Relaxed structures from a DFT study of the ligand transfer F* + Al(C2H5)3 → C2H5* + AlF(C2H5)2, which hands C2H5 to a top Zr atom (originally bonded to 6 F) on β-ZrF4(-111)

They can include metastable forms and reference structures, such as a clean host or a free molecule. Learned potentials proposed many of the starting structures, and made any amorphous part.

A slab (AlC6F108H15Zr27), relaxed in r2SCAN+rVV10 with the first 40 atoms held:
157
Lattice="12.5928 0 0 -5.6259 14.2797 0 0 0 27.5" pbc="T T F"
F 6.562 5.092 6
F 6.148 13.282 6.017
F -0.37 8.184 6.238
F 1.135 10.67 6.421
F 6.27 8.835 6.526
F -0.159 4.394 6.559
F 0.443 13.901 6.705
F 3.51 0.959 6.776
F 0.489 1.557 6.794
F 4.364 11.042 6.801
F -3.847 11.376 6.829
F 8.179 2.036 6.931
F 2.119 6.652 6.933
F -2.265 6.295 7.135
F 5.268 2.695 7.272
Zr 12.093 0.12 7.498
Zr 0.02 9.569 7.461
F -1.667 10.677 7.642
F 10.385 1.208 7.726
Zr 5.885 4.556 7.659
F 4.163 5.598 7.713
Zr 5.387 9.849 7.846
Zr 4.942 0.502 7.925
Zr -1.109 5.087 8.024
F 9.955 3.728 8.215
F 3.912 8.376 8.154
F -2.123 13.208 8.306
F -4.617 13.315 8.34
F 6.993 10.913 8.529
F 7.528 3.866 8.616
F 1.436 8.527 8.563
Zr -3.421 11.593 8.655
F 5.202 13.104 8.728
Zr 8.681 2.07 8.759
F 0.542 6.084 8.799
Zr 2.582 6.747 8.757
F -1.248 8.412 8.835
F 6.688 1.378 8.873
F 6.454 6.139 8.859
F 0.396 10.797 9.154
F 6.278 8.594 9.336
F -0.289 3.628 9.383
F -3.401 9.606 9.409
F 8.807 0.094 9.456
F -0.173 0.96 9.472
F 4.393 10.834 9.529
F 0.052 13.415 9.467
F 4.041 1.561 9.571
F 5.011 3.988 9.567
F 2.643 4.792 9.676
F -1.962 6.077 9.756
F 4.332 6.815 10.074
F 8.296 7.266 10.127
F 10.35 2.156 10.181
F -1.763 11.543 10.175
F 2.142 12.143 10.184
F 1.725 2.501 10.372
Zr -2.417 7.99 10.419
Zr 4.072 12.693 10.378
F -4.276 12.037 10.606
Zr 6.249 7.138 10.722
F 7.935 2.64 10.807
Zr 3.614 3.169 10.765
F 1.87 7.268 10.811
Zr 0.135 11.918 10.832
Zr -0.322 2.313 10.966
F 5.955 12.792 11.1
F 6.811 5.165 11.226
F -0.487 7.883 11.151
F 0.788 9.943 11.436
F 5.585 2.816 11.649
F 5.622 8.973 11.598
F -0.849 4.26 11.733
F 0.302 0.485 11.86
F -2.544 9.359 11.854
F -0.497 13.773 11.856
F 3.725 14.071 11.891
F 4.019 11.333 11.981
F 9.233 4.302 12.141
F 3.506 4.619 12.144
F -2.539 6.707 12.129
F 3.45 1.71 12.195
F 3.107 8.961 12.204
F -3.09 13.613 12.285
F 5.059 6.652 12.423
F 7.481 7.409 12.401
F 10.872 1.931 12.529
Zr 7.284 3.622 12.491
Zr 1.077 8.189 12.493
F -1.016 11.397 12.526
F 1.429 12.123 12.498
Zr 7.554 12.773 12.495
F 0.909 2.778 12.65
F 6.307 11.138 13.063
F -3.763 11.179 13.087
F -0.121 6.53 13.202
Zr -1.76 5.157 13.337
Zr 4.734 9.743 13.27
F 8.166 2.009 13.41
F 2.337 6.722 13.384
Zr 4.091 0.046 13.528
F -0.742 8.903 13.56
F 5.577 13.546 13.577
F 5.544 4.229 13.661
F 7.781 5.192 13.836
Zr 9.897 0.7 13.873
Zr 4.065 5.731 14.043
F 1.564 9.671 13.95
Zr -2.106 10.402 13.982
F 5.144 1.506 14.17
F -3.463 8.79 14.171
F 6.469 8.888 14.197
F 4.109 8.19 14.349
F -4.691 13.332 14.266
F 2.871 13.488 14.268
F 10.107 3.72 14.405
F 2.741 4.015 14.409
F -0.088 4.355 14.44
F 0.234 13.369 14.371
F 2.516 1.153 14.535
Zr 7.779 7.24 14.508
F 3.618 10.97 14.466
F -2.147 12.61 14.451
F 9.794 6.392 14.627
Zr 1.573 11.775 14.569
F -0.483 1.556 14.679
Zr 1.143 2.693 14.753
F 5.897 6.438 14.846
F -0.276 10.954 14.971
H 7.298 10.934 15.484
F 9.682 1.104 15.684
F 3.571 5.945 15.837
F -2.636 10.45 15.874
H 5.914 11.755 16.2
F 7.886 7.447 16.362
C 6.863 11.252 16.436
F 1.935 11.954 16.391
F 1.224 2.902 16.614
H -4.583 13.071 16.667
H 6.617 10.341 16.99
H -1.093 12.811 16.958
C -4.754 12.14 17.218
Al -3.034 11.265 17.664
C -1.436 12.405 17.922
H 0.061 10.815 18.066
H 7.367 12.45 18.16
H 8.742 8.904 18.301
H -1.726 13.29 18.504
C -0.273 11.693 18.627
H -2.167 9.087 18.726
C -3.132 9.611 18.731
H 0.603 12.331 18.77
H -0.576 11.329 19.612
C -3.535 9.917 20.184
H 8.077 10.398 20.234
H -2.827 10.597 20.667
H 9.004 9.02 20.808

A slab (AlC6F108H15Zr27), relaxed in r2SCAN+rVV10 with the first 40 atoms held:
157
Lattice="12.5928 0 0 -5.6259 14.2797 0 0 0 27.5" pbc="T T F"
F 6.562 5.092 6
F 6.148 13.282 6.017
F -0.37 8.184 6.238
F 1.135 10.67 6.421
F 6.27 8.835 6.526
F -0.159 4.394 6.559
F 0.443 13.901 6.705
F 3.51 0.959 6.776
F 0.489 1.557 6.794
F 4.364 11.042 6.801
F -3.847 11.376 6.829
F 8.179 2.036 6.931
F 2.119 6.652 6.933
F -2.265 6.295 7.135
F 5.268 2.695 7.272
Zr 12.093 0.12 7.498
Zr 0.02 9.569 7.461
F -1.667 10.677 7.642
F 10.385 1.208 7.726
Zr 5.885 4.556 7.659
F 4.163 5.598 7.713
Zr 5.387 9.849 7.846
Zr 4.942 0.502 7.925
Zr -1.109 5.087 8.024
F 9.955 3.728 8.215
F 3.912 8.376 8.154
F -2.123 13.208 8.306
F -4.617 13.315 8.34
F 6.993 10.913 8.529
F 7.528 3.866 8.616
F 1.436 8.527 8.563
Zr -3.421 11.593 8.655
F 5.202 13.104 8.728
Zr 8.681 2.07 8.759
F 0.542 6.084 8.799
Zr 2.582 6.747 8.757
F -1.248 8.412 8.835
F 6.688 1.378 8.873
F 6.454 6.139 8.859
F 0.396 10.797 9.154
F 6.274 8.597 9.343
F -0.29 3.629 9.384
F -3.401 9.606 9.409
F 8.81 0.096 9.463
F -0.174 0.963 9.473
F 4.392 10.835 9.529
F 0.05 13.417 9.471
F 4.039 1.565 9.569
F 5.01 3.991 9.566
F 2.64 4.794 9.675
F -1.963 6.075 9.756
F 4.331 6.811 10.075
F 8.296 7.266 10.123
F 10.349 2.158 10.186
F -1.764 11.546 10.175
F 2.141 12.144 10.19
F 1.722 2.506 10.377
Zr -2.417 7.987 10.417
Zr 4.072 12.692 10.38
F -4.281 12.043 10.596
Zr 6.248 7.135 10.725
F 7.933 2.636 10.807
Zr 3.613 3.174 10.763
F 1.876 7.274 10.815
Zr 0.136 11.916 10.833
Zr -0.325 2.314 10.97
F -0.487 7.88 11.149
F 5.954 12.826 11.093
F 6.814 5.16 11.225
F 0.795 9.938 11.433
F 5.583 2.819 11.648
F 5.603 8.957 11.608
F -0.858 4.256 11.734
F -2.541 9.362 11.847
F 0.313 0.498 11.863
F -0.494 13.766 11.865
F 3.703 14.058 11.904
F 4.026 11.338 11.984
F 9.231 4.3 12.141
F 3.503 4.62 12.145
F -2.54 6.708 12.131
F 3.453 1.714 12.192
F 3.099 8.975 12.236
F -3.09 13.624 12.268
F 5.067 6.638 12.427
F 7.488 7.398 12.396
F 10.87 1.913 12.538
Zr 7.283 3.617 12.493
Zr 1.074 8.189 12.496
F -1.007 11.376 12.518
F 1.424 12.114 12.507
Zr -5.034 12.784 12.481
F 0.903 2.789 12.655
F 6.321 11.133 13.005
F -3.765 11.179 13.052
F -0.119 6.523 13.198
Zr -1.763 5.156 13.338
Zr 4.745 9.752 13.288
F 8.166 2.002 13.409
F 2.339 6.727 13.393
Zr 4.086 0.058 13.523
F -0.75 8.894 13.558
F 5.587 13.54 13.566
F 5.542 4.228 13.664
F 7.782 5.184 13.84
Zr 9.889 0.677 13.876
Zr 4.068 5.734 14.049
F 1.534 9.672 13.969
Zr -2.124 10.398 13.961
F -3.446 8.767 14.147
F 5.165 1.504 14.16
F 6.492 8.88 14.175
F -4.68 13.317 14.263
F 2.864 13.467 14.294
F 10.107 3.72 14.406
F 2.742 4.026 14.413
F -0.094 4.362 14.448
F 4.13 8.184 14.353
F -2.137 12.606 14.402
F 0.228 13.36 14.39
F 2.517 1.171 14.516
Zr 7.781 7.234 14.506
F 3.595 10.962 14.47
F 9.794 6.382 14.636
Zr 1.546 11.761 14.577
F -0.471 1.551 14.693
Zr 1.14 2.703 14.758
F 5.906 6.433 14.861
F -0.324 10.939 14.993
H 6.929 11.14 15.296
F 9.675 1.114 15.68
F 3.58 5.947 15.846
F -2.833 10.547 15.8
H 4.924 12.382 16.258
F 7.91 7.502 16.353
C 6.79 11.193 16.382
F 1.868 11.911 16.414
H 6.399 13.341 16.422
H -3.431 13.615 16.388
F 1.231 2.926 16.617
H 6.283 10.264 16.678
C 5.916 12.409 16.728
Al -3.999 11.291 17.25
C -3.208 13.11 17.336
H -2.113 13.019 17.376
H 5.738 12.484 17.804
H -2.899 9.231 18.248
H 2.408 0.697 18.511
C -3.69 13.989 18.5
H -4.77 14.157 18.455
C -3.577 9.985 18.671
H 8.112 9.42 18.932
H -3.482 13.528 19.468
H -2.056 11.157 19.726
C -2.949 10.566 19.947
H -3.643 11.231 20.466
H -2.655 9.792 20.662

A slab (AlC6F108H15Zr27), relaxed in r2SCAN+rVV10 with the first 40 atoms held:
157
Lattice="12.5928 0 0 -5.6259 14.2797 0 0 0 27.5" pbc="T T F"
F 6.562 5.092 6
F 6.148 13.282 6.017
F -0.37 8.184 6.238
F 1.135 10.67 6.421
F 6.27 8.835 6.526
F -0.159 4.394 6.559
F 0.443 13.901 6.705
F 3.51 0.959 6.776
F 0.489 1.557 6.794
F 4.364 11.042 6.801
F -3.847 11.376 6.829
F 8.179 2.036 6.931
F 2.119 6.652 6.933
F -2.265 6.295 7.135
F 5.268 2.695 7.272
Zr 12.093 0.12 7.498
Zr 0.02 9.569 7.461
F -1.667 10.677 7.642
F 10.385 1.208 7.726
Zr 5.885 4.556 7.659
F 4.163 5.598 7.713
Zr 5.387 9.849 7.846
Zr 4.942 0.502 7.925
Zr -1.109 5.087 8.024
F 9.955 3.728 8.215
F 3.912 8.376 8.154
F -2.123 13.208 8.306
F -4.617 13.315 8.34
F 6.993 10.913 8.529
F 7.528 3.866 8.616
F 1.436 8.527 8.563
Zr -3.421 11.593 8.655
F 5.202 13.104 8.728
Zr 8.681 2.07 8.759
F 0.542 6.084 8.799
Zr 2.582 6.747 8.757
F -1.248 8.412 8.835
F 6.688 1.378 8.873
F 6.454 6.139 8.859
F 0.396 10.797 9.154
F 6.272 8.599 9.347
F -0.29 3.63 9.385
F -3.4 9.606 9.409
F 8.81 0.095 9.462
F -0.174 0.963 9.474
F 4.392 10.836 9.53
F 0.051 13.415 9.468
F 4.039 1.564 9.569
F 5.01 3.991 9.567
F 2.64 4.793 9.676
F -1.963 6.074 9.757
F 4.331 6.809 10.074
F 8.296 7.266 10.123
F 10.348 2.159 10.185
F -1.765 11.545 10.174
F 2.14 12.143 10.191
F 1.722 2.505 10.376
Zr -2.417 7.986 10.418
Zr 4.071 12.693 10.38
F -4.281 12.041 10.593
Zr 6.248 7.133 10.725
F 7.935 2.635 10.807
Zr 3.612 3.174 10.763
F 1.878 7.278 10.817
Zr 0.135 11.916 10.833
Zr -0.325 2.315 10.97
F 5.954 12.838 11.089
F 6.817 5.158 11.223
F -0.487 7.877 11.151
F 0.786 9.939 11.436
F 5.584 2.816 11.648
F 5.592 8.948 11.612
F -0.857 4.257 11.734
F -2.543 9.361 11.849
F 0.314 0.501 11.866
F -0.491 13.771 11.859
F 3.697 14.058 11.904
F 4.029 11.342 11.987
F 9.233 4.297 12.142
F 3.499 4.616 12.147
F -2.539 6.706 12.133
F 3.451 1.715 12.192
F 3.093 8.984 12.245
F -3.091 13.625 12.263
F 5.067 6.628 12.425
F 7.488 7.395 12.395
F 10.868 1.911 12.536
Zr 7.285 3.616 12.492
Zr 1.074 8.191 12.499
F -1.015 11.385 12.52
F 1.421 12.11 12.509
Zr -5.033 12.786 12.474
F 0.903 2.791 12.654
F 6.331 11.126 12.976
F -3.762 11.181 13.05
F -0.118 6.525 13.203
Zr -1.761 5.155 13.34
Zr 4.749 9.758 13.293
F 8.166 2 13.411
F 2.341 6.727 13.394
Zr 4.088 0.059 13.519
F -0.754 8.896 13.557
F 5.578 13.532 13.564
F 5.543 4.224 13.664
F 7.783 5.182 13.838
Zr 9.888 0.675 13.876
Zr 4.068 5.729 14.047
F 1.526 9.672 13.977
Zr -2.127 10.401 13.961
F 5.15 1.508 14.175
F -3.442 8.768 14.158
F 6.5 8.878 14.17
F -4.692 13.309 14.26
F 2.859 13.468 14.297
F 10.109 3.717 14.406
F 2.743 4.019 14.415
F -0.092 4.358 14.448
F 4.137 8.185 14.351
F -2.149 12.621 14.406
F 0.226 13.362 14.381
F 2.512 1.161 14.517
Zr 7.782 7.231 14.505
F 3.585 10.964 14.47
F 9.794 6.38 14.638
Zr 1.544 11.762 14.58
F -0.473 1.548 14.687
Zr 1.141 2.697 14.758
F 5.906 6.43 14.857
F -0.335 10.944 14.991
H 6.845 11.145 15.245
F 9.682 1.106 15.682
F 3.58 5.946 15.844
F -2.847 10.569 15.799
C 6.71 11.17 16.331
H 4.852 12.376 16.259
F 7.897 7.489 16.354
F 1.848 11.908 16.42
H 6.335 13.317 16.433
H -3.661 13.682 16.451
F 1.23 2.921 16.617
H 6.207 10.235 16.613
C 5.848 12.381 16.72
H -1.276 12.773 16.83
Al -4.074 11.277 17.2
C -3.376 13.126 17.353
C -1.87 13.263 17.608
H 4.091 0.026 17.662
H 5.682 12.429 17.799
H -3.383 9.014 18.186
H -3.921 13.621 18.168
C -3.697 9.969 18.625
H -1.58 12.794 18.551
H 6.835 9.329 18.975
H -2.844 10.303 19.23
C 7.685 9.724 19.539
H 7.343 10.646 20.018
H 7.895 9.01 20.341

A slab (C2F107H5Zr27), relaxed in r2SCAN+rVV10 with the first 40 atoms held:
141
Lattice="12.5928 0 0 -5.6259 14.2797 0 0 0 27.5" pbc="T T F"
F 6.562 5.092 6
F 6.148 13.282 6.017
F -0.37 8.184 6.238
F 1.135 10.67 6.421
F 6.27 8.835 6.526
F -0.159 4.394 6.559
F 0.443 13.901 6.705
F 3.51 0.959 6.776
F 0.489 1.557 6.794
F 4.364 11.042 6.801
F -3.847 11.376 6.829
F 8.179 2.036 6.931
F 2.119 6.652 6.933
F -2.265 6.295 7.135
F 5.268 2.695 7.272
Zr 12.093 0.12 7.498
Zr 0.02 9.569 7.461
F -1.667 10.677 7.642
F 10.385 1.208 7.726
Zr 5.885 4.556 7.659
F 4.163 5.598 7.713
Zr 5.387 9.849 7.846
Zr 4.942 0.502 7.925
Zr -1.109 5.087 8.024
F 9.955 3.728 8.215
F 3.912 8.376 8.154
F -2.123 13.208 8.306
F -4.617 13.315 8.34
F 6.993 10.913 8.529
F 7.528 3.866 8.616
F 1.436 8.527 8.563
Zr -3.421 11.593 8.655
F 5.202 13.104 8.728
Zr 8.681 2.07 8.759
F 0.542 6.084 8.799
Zr 2.582 6.747 8.757
F -1.248 8.412 8.835
F 6.688 1.378 8.873
F 6.454 6.139 8.859
F 0.396 10.797 9.154
F -0.27 3.605 9.35
F 6.271 8.59 9.334
F -3.406 9.608 9.404
F 0.061 13.406 9.449
F 8.813 0.097 9.467
F -0.181 0.937 9.488
F 4.407 10.837 9.538
F 4.044 1.558 9.574
F 5.007 3.987 9.564
F 2.639 4.789 9.678
F -1.965 6.08 9.751
F 4.331 6.812 10.074
F 8.289 7.273 10.14
F 10.35 2.163 10.176
F -1.761 11.547 10.172
F 2.155 12.142 10.181
F 1.728 2.485 10.365
Zr -2.415 7.996 10.42
Zr 4.081 12.698 10.386
F -4.273 12.047 10.618
Zr 6.245 7.137 10.722
F 7.93 2.629 10.807
Zr 3.611 3.167 10.762
F 1.873 7.259 10.81
Zr 0.139 11.921 10.829
Zr -0.318 2.321 10.955
F -0.478 7.904 11.135
F 5.964 12.794 11.122
F 6.786 5.161 11.23
F 0.808 9.954 11.44
F 5.58 2.816 11.642
F 5.662 8.985 11.605
F -0.894 4.27 11.664
F -2.528 9.373 11.84
F -0.468 13.796 11.825
F 0.319 0.502 11.893
F 3.743 14.081 11.9
F 4.022 11.332 11.991
F 9.208 4.312 12.123
F 3.501 4.623 12.145
F -2.534 6.718 12.125
F 3.446 1.719 12.197
F 3.135 8.941 12.189
F -3.082 13.616 12.309
F 5.038 6.669 12.429
F 7.464 7.382 12.41
F 10.88 1.947 12.519
Zr 7.28 3.615 12.487
Zr 1.081 8.191 12.486
F -0.999 11.437 12.527
F 1.451 12.14 12.492
Zr -5.026 12.782 12.517
F 0.891 2.847 12.63
F -3.759 11.192 13.104
F 6.304 11.156 13.117
F -0.115 6.542 13.164
Zr -1.755 5.141 13.312
Zr 4.74 9.734 13.266
F 8.165 2.004 13.41
F 2.344 6.721 13.4
Zr 4.136 0.044 13.512
F -0.708 8.91 13.554
F 5.586 13.57 13.591
F 5.539 4.222 13.659
F 7.771 5.176 13.847
Zr 9.912 0.732 13.877
F 1.609 9.68 13.936
Zr 4.063 5.71 14.033
Zr -2.096 10.4 13.999
F 5.2 1.513 14.14
F 9.121 8.753 14.117
F 6.477 8.896 14.223
F -0.121 4.363 14.327
F -4.698 13.313 14.315
F 2.905 13.497 14.278
F 10.083 3.699 14.378
F 2.787 3.954 14.415
F 4.103 8.219 14.377
F 0.278 13.386 14.368
F 2.609 1.119 14.55
Zr 7.791 7.229 14.501
F 3.66 10.981 14.49
Zr 1.611 11.78 14.549
F -2.11 12.646 14.478
F 9.797 6.365 14.623
F -0.522 1.561 14.689
Zr 1.155 2.648 14.725
F 5.886 6.438 14.839
F -0.225 10.975 14.948
F 9.679 1.108 15.701
F 3.566 5.91 15.84
F -2.574 10.379 15.82
F 7.895 7.432 16.363
F 1.911 11.961 16.396
H 1.347 1.247 16.513
C 0.906 3.423 16.74
H -0.132 3.64 16.986
H 1.549 4.264 16.991
C 1.387 2.08 17.266
H 2.423 2.091 17.603
H 0.749 1.681 18.055

A slab (AlC6F108H15Zr27), relaxed in r2SCAN+rVV10 with the first 40 atoms held:
157
Lattice="12.5928 0 0 -5.6259 14.2797 0 0 0 27.5" pbc="T T F"
F 6.562 5.092 6
F 6.148 13.282 6.017
F -0.37 8.184 6.238
F 1.135 10.67 6.421
F 6.27 8.835 6.526
F -0.159 4.394 6.559
F 0.443 13.901 6.705
F 3.51 0.959 6.776
F 0.489 1.557 6.794
F 4.364 11.042 6.801
F -3.847 11.376 6.829
F 8.179 2.036 6.931
F 2.119 6.652 6.933
F -2.265 6.295 7.135
F 5.268 2.695 7.272
Zr 12.093 0.12 7.498
Zr 0.02 9.569 7.461
F -1.667 10.677 7.642
F 10.385 1.208 7.726
Zr 5.885 4.556 7.659
F 4.163 5.598 7.713
Zr 5.387 9.849 7.846
Zr 4.942 0.502 7.925
Zr -1.109 5.087 8.024
F 9.955 3.728 8.215
F 3.912 8.376 8.154
F -2.123 13.208 8.306
F -4.617 13.315 8.34
F 6.993 10.913 8.529
F 7.528 3.866 8.616
F 1.436 8.527 8.563
Zr -3.421 11.593 8.655
F 5.202 13.104 8.728
Zr 8.681 2.07 8.759
F 0.542 6.084 8.799
Zr 2.582 6.747 8.757
F -1.248 8.412 8.835
F 6.688 1.378 8.873
F 6.454 6.139 8.859
F 0.396 10.797 9.154
F 6.277 8.595 9.342
F -0.304 3.641 9.407
F -3.408 9.599 9.401
F 8.804 0.091 9.462
F -0.141 0.991 9.46
F 3.999 1.583 9.536
F 4.392 10.827 9.532
F 0.049 13.419 9.467
F 5.019 3.996 9.559
F 2.648 4.788 9.657
F -1.969 6.078 9.758
F 4.332 6.814 10.085
F 8.287 7.264 10.146
F 10.351 2.144 10.151
F -1.767 11.534 10.163
F 2.144 12.139 10.187
Zr -2.419 7.994 10.417
Zr 4.07 12.692 10.388
F 1.703 2.558 10.452
F -4.266 12.04 10.619
Zr 3.621 3.172 10.747
Zr 6.249 7.137 10.716
F 7.942 2.632 10.801
F 1.859 7.245 10.816
Zr 0.125 11.918 10.833
Zr -0.338 2.306 10.992
F -0.49 7.89 11.148
F 5.951 12.659 11.118
F 6.781 5.164 11.231
F 0.801 9.94 11.435
F 5.593 2.815 11.617
F 5.633 8.962 11.62
F 0.199 0.424 11.836
F -0.829 4.26 11.756
F -2.555 9.351 11.85
F -0.527 13.772 11.841
F 3.787 14.063 11.895
F 3.98 11.299 12.002
F 9.208 4.334 12.108
F 3.52 4.67 12.106
F -2.54 6.718 12.137
F 3.469 1.717 12.151
F 3.113 8.908 12.19
F -3.137 13.645 12.31
F 5.03 6.65 12.446
F 7.445 7.382 12.419
F 10.785 1.977 12.477
Zr 7.292 3.6 12.478
Zr 1.064 8.191 12.492
F -1.015 11.398 12.512
F 1.422 12.146 12.49
Zr 7.539 12.753 12.523
F 0.825 2.629 12.757
F -3.775 11.175 13.1
F -0.122 6.529 13.204
F 6.279 11.114 13.155
Zr -1.787 5.151 13.335
Zr 4.699 9.728 13.276
F 8.163 2.003 13.401
F 2.337 6.685 13.397
Zr 4.083 0.077 13.518
F 5.525 4.221 13.615
F -0.729 8.898 13.563
F 5.573 13.537 13.613
F 7.735 5.191 13.841
Zr 9.96 0.756 13.919
F 1.593 9.684 13.925
Zr 4.056 5.681 13.974
Zr -2.108 10.398 14.005
F 5.206 1.523 14.098
F 9.076 8.75 14.149
F 6.428 8.851 14.253
F -4.71 13.293 14.313
F 2.911 13.49 14.27
F 9.998 3.732 14.384
F 2.867 3.994 14.366
F 4.065 8.184 14.377
F -2.128 12.642 14.45
F 0.255 13.402 14.379
F 2.572 1.222 14.468
F -0.205 4.354 14.457
Zr 7.753 7.224 14.515
F 3.641 10.964 14.515
F 11.884 1.633 14.639
F 9.759 6.382 14.64
Zr 1.598 11.817 14.555
Zr 1.094 2.707 14.892
F 5.798 6.379 14.891
F -0.237 10.982 14.935
F 9.557 1.122 15.718
F -2.578 10.381 15.827
F 3.373 5.964 15.89
H 4.295 2.773 16.258
H 0.964 0.426 16.383
F 1.429 4.145 16.411
H 5.412 4.122 16.42
F 7.814 7.375 16.383
F 1.885 11.959 16.407
C 1.036 1.468 16.707
C 4.856 3.365 16.986
H 2.031 1.606 17.158
H 11.531 1.713 17.227
Al 2.563 5.178 17.343
H 5.608 2.697 17.416
H 1.396 7.418 17.595
C -0.076 1.832 17.683
H -0.506 5.748 17.776
H 0.003 2.863 18.036
C 3.954 4.007 18.05
C 1.487 6.532 18.235
H -0.058 1.19 18.57
C 0.086 6.048 18.645
H 3.484 3.22 18.654
H 4.573 4.568 18.76
H 2.025 6.883 19.124
H -0.48 6.821 19.169
H 0.133 5.182 19.31

A slab (AlC6F108H15Zr27), relaxed in r2SCAN+rVV10 with the first 40 atoms held:
157
Lattice="12.5928 0 0 -5.6259 14.2797 0 0 0 27.5" pbc="T T F"
F 6.562 5.092 6
F 6.148 13.282 6.017
F -0.37 8.184 6.238
F 1.135 10.67 6.421
F 6.27 8.835 6.526
F -0.159 4.394 6.559
F 0.443 13.901 6.705
F 3.51 0.959 6.776
F 0.489 1.557 6.794
F 4.364 11.042 6.801
F -3.847 11.376 6.829
F 8.179 2.036 6.931
F 2.119 6.652 6.933
F -2.265 6.295 7.135
F 5.268 2.695 7.272
Zr 12.093 0.12 7.498
Zr 0.02 9.569 7.461
F -1.667 10.677 7.642
F 10.385 1.208 7.726
Zr 5.885 4.556 7.659
F 4.163 5.598 7.713
Zr 5.387 9.849 7.846
Zr 4.942 0.502 7.925
Zr -1.109 5.087 8.024
F 9.955 3.728 8.215
F 3.912 8.376 8.154
F -2.123 13.208 8.306
F -4.617 13.315 8.34
F 6.993 10.913 8.529
F 7.528 3.866 8.616
F 1.436 8.527 8.563
Zr -3.421 11.593 8.655
F 5.202 13.104 8.728
Zr 8.681 2.07 8.759
F 0.542 6.084 8.799
Zr 2.582 6.747 8.757
F -1.248 8.412 8.835
F 6.688 1.378 8.873
F 6.454 6.139 8.859
F 0.396 10.797 9.154
F 6.269 8.594 9.342
F 8.794 0.088 9.447
F -0.258 3.617 9.376
F -3.404 9.602 9.409
F -0.131 0.969 9.472
F 4.385 10.828 9.531
F 0.048 13.435 9.477
F 4.04 1.536 9.607
F 5.03 3.965 9.573
F 2.661 4.762 9.671
F -1.961 6.075 9.753
F 10.364 2.14 10.141
F 4.33 6.806 10.08
F 8.289 7.266 10.142
F -1.773 11.544 10.154
F 2.134 12.142 10.177
Zr -2.415 7.985 10.414
Zr 4.059 12.695 10.376
F 1.755 2.485 10.474
F -4.276 12.036 10.603
Zr 6.239 7.144 10.732
F 7.968 2.664 10.796
Zr 3.645 3.163 10.778
F 1.868 7.257 10.793
Zr 0.115 11.93 10.822
Zr -0.326 2.314 10.976
F -0.467 7.934 11.129
F 5.946 12.662 11.093
F 6.768 5.165 11.234
F 0.829 9.988 11.435
F 5.64 8.981 11.615
F 5.628 2.774 11.661
F -0.855 4.288 11.69
F -2.521 9.348 11.848
F 0.195 0.429 11.877
F -0.61 13.811 11.856
F 3.802 14.094 11.869
F 3.956 11.334 12.002
F 9.23 4.354 12.138
F 3.55 4.643 12.11
F -2.5 6.725 12.125
F 3.13 8.931 12.159
F 3.534 1.762 12.335
F -3.158 13.622 12.296
F 7.468 7.38 12.41
F 10.798 2.01 12.472
Zr 7.321 3.634 12.488
F 5.034 6.685 12.454
Zr 1.093 8.215 12.472
F -1.022 11.406 12.488
F 1.391 12.246 12.475
Zr 7.507 12.722 12.511
F 0.791 2.727 12.711
F -3.773 11.135 13.027
F 6.281 11.091 13.105
F -0.09 6.56 13.163
Zr -1.715 5.164 13.331
Zr 4.695 9.743 13.27
F 8.18 2.008 13.389
F 2.361 6.757 13.361
Zr 3.976 0.01 13.543
F -0.685 8.911 13.566
F 5.53 13.458 13.577
F 5.528 4.18 13.658
Zr 10.012 0.75 13.885
F 7.748 5.186 13.856
F 1.621 9.754 13.894
Zr 4.038 5.704 14.035
Zr -2.114 10.363 13.958
F 9.096 8.742 14.121
F 6.447 8.869 14.23
F 2.878 13.557 14.243
F 2.659 4.088 14.32
F -4.784 13.082 14.346
F 0.182 13.526 14.313
F 2.265 0.921 14.396
F 10.125 3.711 14.38
F -0.07 4.408 14.385
F 4.055 8.28 14.412
F -2.2 12.581 14.393
F 12.027 1.426 14.539
Zr 7.757 7.226 14.514
F 3.64 11.036 14.505
Zr 1.616 11.86 14.515
F 9.784 6.366 14.612
Zr 1.124 2.672 14.849
F 4.69 1.461 14.857
F 5.85 6.432 14.854
F -0.225 11.065 14.871
H 7.188 2.864 15.505
F 9.66 1.135 15.691
F 3.466 6.001 15.804
F -2.521 10.348 15.795
F 2.707 2.531 16.291
H 5.324 4.474 16.311
F 7.888 7.4 16.376
F 1.815 12.111 16.366
H -1 3.201 16.506
C 7.064 3.206 16.538
Al 4.404 2.056 16.586
H -1.201 12.997 16.621
C 0.038 2.949 16.734
H 7.752 4.045 16.681
C 5.605 3.568 16.852
H -2.83 13.622 16.857
H -0.203 0.796 17.01
H 7.428 2.388 17.164
H 0.496 3.807 17.247
C -1.855 13.497 17.338
C 0.125 1.675 17.573
C 4.38 0.544 17.808
H 1.137 1.486 17.934
H 5.528 3.864 17.906
H 5.397 0.366 18.179
H -1.999 12.79 18.159
H -0.526 1.734 18.45
H 3.833 0.908 18.69
